formula  space group  theory  remark  net magnetic moment μ [Bohr magnetons per atom]
tetragonal copper(II) metaborate (CuB2O4)  No. 122  DFT (r2SCAN)  -  0.10
cubic Cr3Ir  No. 223  r²SCAN0  in its own antiferromagnetic order  0.00